First-principles data

Crystal  System  Functional  Remark  Result
aqueous cleavage of the Si-O bond of Si(OH)2-O in the ring Si(OH)2O(Si(OH)2O)3 (a cluster model of SiO2) by OH⁻  explicit solvation by 3 further H2O, 1 mol dm⁻³ etchant, by an associative mechanism  LC-ωPBE-D3(BJ)/SMD//B3LYP-D4  this method missed its lab check  Gibbs free energy of association of the separated reactants into the reactant complex at 25 °C -46.8 kJ mol⁻¹; Gibbs free energy of the first transition state (Si-O bond formation and H transfer) relative to the separated reactants at 25 °C -1.7 kJ mol⁻¹; ΔG(separated reactants → intermediate adduct) at 25 °C -7.5 kJ mol⁻¹; G(TS2) − G(separated reactants) for the Si–O bond-breaking step at 25 °C 9.6 kJ mol⁻¹; Gibbs free energy change from the separated reactants to the product complex at 25 °C -32.0 kJ mol⁻¹
F⁻-induced Si–C bond rupture in Si(OH)₃-CH₂SiH₃ (a molecular model of SiC or SiCO) in aqueous media  explicit solvation by 6 further H2O, 1 mol dm⁻³ etchant, by an associative mechanism  PBE0-D3(BJ)/SMD//B3LYP-D4  this method missed its lab check  Gibbs free energy of association of the separated reactants into the reactant complex at 25 °C -5.2 kJ mol⁻¹; Gibbs energy of activation Δ‡G for TS1 measured from the isolated reactants (formation of the Si-F bond, 25 °C) 49.9 kJ mol⁻¹; ΔG(separated reactants → intermediate adduct) at 25 °C 37.8 kJ mol⁻¹; G(TS2) − ΣG(isolated reactants) for Si–C bond breaking with H transfer at 25 °C 128.2 kJ mol⁻¹; Gibbs free energy change from the separated reactants to the product complex at 25 °C -64.4 kJ mol⁻¹
HF₂⁻-induced Si–C bond scission in Si(CH₃)₂(OH)–CH₃ (low-k OSG cluster model) in aqueous solution  direct reaction in 1 M etchant without forming an adduct, 3 extra explicit solvent waters  LC-ωPBE-D3(BJ)/SMD//B3LYP-D4  this method missed its lab check  Gibbs free energy of association of the separated reactants into the reactant complex at 25 °C 25.3 kJ mol⁻¹; Gibbs energy of the transition state relative to the separated reactants (Si-F forms, Si-C breaks and H transfer, 25 °C) 172.5 kJ/mol; Gibbs free energy change from the separated reactants to the product complex at 25 °C -75.2 kJ mol⁻¹
aqueous oxidation of the Ge-Si bond of Ge(SiH3)(OH)2-SiH3 (a cluster model of SiGe) by peracetic acid with HF  3 additional explicit water molecules, 1 M preassociated etchant, stepwise oxidation  ωB97M-V/C-PCM//B3LYP-D4  this method missed its lab check  Gibbs free energy of association of the separated reactants into the reactant complex at 25 °C 22.4 kJ mol⁻¹; Gibbs energy of activation Δ‡G for TS1 measured from the isolated reactants (formation of the Si-O bond, 25 °C) 84.8 kJ mol⁻¹; free energy of the intermediate before bond cleavage with respect to the isolated reactants at 25 °C 67.0 kJ mol⁻¹; Gibbs energy of the second transition state relative to the separated reactants (Ge-O forms, Ge-Si breaks, O-O breaks and H transfer, 25 °C) 74.9 kJ/mol; Gibbs free energy change from the separated reactants to the product complex at 25 °C -448.6 kJ mol⁻¹
the aqueous cleavage of the Si-O bond of Si(OSiH3)2(OH)-OSiH3 (a cluster model of SiO2) by H3PO4  3 further explicit waters, etchant at 1 mol/L, associative path  ωB97M-V/SMD//B3LYP-D4  this method missed its lab check  Gibbs free energy of association of the separated reactants into the reactant complex at 25 °C 24.5 kJ mol⁻¹; ΔG(separated reactants → intermediate adduct) at 25 °C 73.2 kJ mol⁻¹; G(TS2) − G(separated reactants) for the Si–O bond-breaking step at 25 °C 74.6 kJ mol⁻¹; Gibbs free energy change from the separated reactants to the product complex at 25 °C 32.6 kJ mol⁻¹
aqueous cleavage of the Al-N bond of [Al(OH)3-NH2]⁻ (a cluster model of AlN in an alkali) by F⁻  plus 3 explicit H2O, etchant conc. 1 M, route beginning with attachment of the incoming group to the metal  ωB97M-V/SMD//B3LYP-D4  this method missed its lab check; continuum solvation is poor at so high a charge; includes the metal's uptake of water; the metal may hold too few waters  Gibbs free energy of association of the separated reactants into the reactant complex at 25 °C -9.8 kJ mol⁻¹; Gibbs energy of activation Δ‡G for TS1 measured from the isolated reactants (formation of the Al-F bond, 25 °C) 28.9 kJ mol⁻¹; ΔG of the intermediate vs. separated reactants (bond intact, new ligand other than H2O on the metal, 25 °C) -4.6 kJ mol⁻¹; G(TS2) − G(separated reactants) for the Al–N bond-breaking step at 25 °C 4.4 kJ mol⁻¹; Gibbs free energy change from the separated reactants to the product complex at 25 °C -15.1 kJ mol⁻¹
wet chemical oxidation of the Ge-Si bond in SiGe (cluster model GeH₂(SiH₃)-SiH₃) by HO₂⁻ in water  explicit solvation by 2 extra waters, 1 molar etchant, oxidation in more than one elementary step  DLPNO-CCSD(T)/CBS//B3LYP-D4 plus ωB97M-V/SMD solvation  this method missed its lab check  Gibbs free energy of association of the separated reactants into the reactant complex at 25 °C 31.3 kJ mol⁻¹; free energy of the intermediate before bond cleavage with respect to the isolated reactants at 25 °C 17.2 kJ mol⁻¹; Gibbs energy of the second transition state relative to the separated reactants (Ge-O forms, Ge-Si breaks and O-O breaks, 25 °C) 39.7 kJ/mol; Gibbs free energy change from the separated reactants to the product complex at 25 °C -416.9 kJ mol⁻¹
wet-chemical oxidation of the Si-H bond in a SiH(GeH₃)₂-H cluster representing SiGe by aqueous HO₂⁻  explicit solvation by 3 extra waters, 1 molar etchant, oxidation in more than one elementary step  ωB97M-V/SMD//B3LYP-D4  this method missed its lab check  Gibbs free energy of association of the separated reactants into the reactant complex at 25 °C 20.5 kJ mol⁻¹; Gibbs energy of activation Δ‡G for TS1 measured from the isolated reactants (formation of the Si-O bond, 25 °C) 29.9 kJ mol⁻¹; ΔG(separated reactants → intermediate adduct) at 25 °C 15.2 kJ mol⁻¹; second transition-state free energy at 25 °C for oxygen–hydrogen bond formation with hydrogen transfer and cleavage of the Si–H and O–O bonds, referenced to infinitely separated reactants 88.2 kJ mol⁻¹; Gibbs free energy change from the separated reactants to the product complex at 25 °C -412.6 kJ mol⁻¹